* NiSi [Pnma], cleavage on the (100) plane, MnP-type structure, axes b < a < c, cut between atomic planes 0.73 Å apart, with Si outermost on both sides: PBEsol on rescaled r²SCAN geometries (remark: not checked against measurements) unrelaxed work of separation (both surfaces combined) 5.05 J m-2, critical stress σ_c for rigid cleavage, estimated at the r²SCAN peak-stress opening 35.6 GPa
* O vacancy holding one H in amorphous Sn-Zn oxide (Sn:Zn = 1:2): HSE06 (relaxed in HSE06) (remark: a learned potential made the glass; not checked against measurements) standard deviation across sites of the minimum activation energy for a single hop of H from a metal to a hydroxyl, in the +1 charge state 0.21 eV, site-to-site standard deviation of the lowest H hopping barrier, metal-to-metal hops, q = +1 0.60 eV
* amorphous Ga-Zn-O with Ga:Zn = 1:1, O atom (bonded to 1 Ga and 2 Zn at 1.82 to 1.96 Å), defect-free, melt-quenched sample 3: LAK on r²SCAN geometries (remark: such values missed their lab check; a learned potential made the glass) ¹⁷O quadrupole coupling constant (C_Q) 4.55 MHz
* one Ni atom filling a monovacancy 4.4 Å beneath the Ru(10-11) surface: BEEF-vdW on rescaled rev-vdW-DF2 geometries (remark: the same calculation in rev-vdW-DF2 missed its lab check on pure metals) energy change on replacing one Ru with Ni (solid Ru and ferromagnetic solid Ni reservoirs) 0.36 eV
* individual Re atom on a free-standing 1H-MoTe2 membrane with a single-atom Mo vacancy, adsorbed state, relaxed: r²SCAN+rVV10 net Bader charge of Re -0.01 e, Hirshfeld spin moment of Re 0.05 μ_B, N↑ − N↓ 1 μ_B, shortest rhenium–molybdenum distance 2.27 Å, shortest rhenium–tellurium distance 2.63 Å
* cleavage of the W–O bond by H3PO4 in water for the WO2(OH)-OWO2OH cluster model of WO3, 1 further explicit water, etchant at 1 mol/L, an alternative to the lowest path found, a path on which the metal first binds the new group: ωB97M-V/C-PCM//B3LYP-D4 (remark: this method missed its lab check; the metal has fewer neighbors than in many solids, so may react far more easily than its film; the metal may hold too few waters; ωB97M-V's barriers on metals are below measured ones; forms with a further bridge, which can be much lower, were left out) free energy of activation ΔG_act (25 °C, max. rise from reactants or any prior minimum) 70.4 kJ/mol
* corundum (Al2O3), Au_Al, total magnetic moment 1 μB for q = -1 and 0 μB for q = -2: DD-r²SCAN (remark: such values missed their lab check) lattice relaxation energy in charge state -1, starting from the relaxed structure of charge state -2 1.57 eV, S_HR in charge state -1, from the geometry of charge state -2 66, effective mode energy in charge state -1, one-dimensional -1/-2 configuration coordinate 19 meV, lattice relaxation energy in charge state -2, starting from the relaxed structure of charge state -1 1.89 eV, S_HR in charge state -2, from the geometry of charge state -1 87, effective mode energy in charge state -2, one-dimensional -1/-2 configuration coordinate 18 meV
* amorphous GaF3 model, reaction Ga* + 3 F* + 2 Zn(C2H5)2(g) → Ga vacancy + GaF(C2H5)2(g) + 2 ZnF(C2H5)(g) at a top Ga atom (originally bonded to 5 F), 1.39 nm² supercell: ωB97M-V//r²SCAN+rVV10 (remark: r2SCAN+rVV10 missed its lab check on which materials etch; one site of one small amorphous model) overall energy of reaction per atom etched 2.09 eV